amorphous In2O3, O atom (bonded to 4 In; 3.03 Å from the defect) at interstitial H (charge -1; as H on metal; nearest metals In at 1.8 Å, In at 2.3 Å, In at 2.5 Å, In at 2.5 Å and In at 3.2 Å)
functional: HSE06 on r²SCAN geometries
remark: such values missed their lab check; a learned potential made the glass; usually not the lowest form at this charge
¹⁷O C_Q: 1.65 MHz

amorphous indium gallium oxide with an atomic In:Ga ratio of 1:5, O atom (bonded to 3 Ga; 2.70 Å from the defect) at interstitial H (charge +1; as a hydroxyl; nearest metals Ga at 2.3 Å, Ga at 2.6 Å, Ga at 2.6 Å, Ga at 2.7 Å and Ga at 2.9 Å)
functional: r²SCAN
remark: such values missed their lab check; a learned potential made the glass
¹⁷O C_Q: 5.20 MHz
η (EFG): 0.42

amorphous gallium zinc oxide with an atomic Ga:Zn ratio of 1:2, O atom (bonded to 1 Ga and 3 Zn; 3.47 Å from the defect) at interstitial H (charge -1; as a hydroxyl; nearest metals Ga at 2.3 Å, Ga at 2.5 Å, Ga at 2.6 Å, Zn at 3.1 Å and Zn at 3.1 Å)
functional: r²SCAN
remark: such values missed their lab check; a learned potential made the glass; metals trap two of the electrons, and in HSE06 such forms are almost never as stable as charge +1
¹⁷O C_Q: 1.40 MHz
η (EFG): 0.78

a-InGaZnO (In:Ga:Zn = 2:1:1), O atom (bonded to 2 In and 2 Zn at 1.90 to 2.25 Å), no defects, quench #7
functional: LAK on r²SCAN geometries
remark: such values missed their lab check; a learned potential made the glass; the sign means little, as η is near 1
¹⁷O C_Q: 1.33 MHz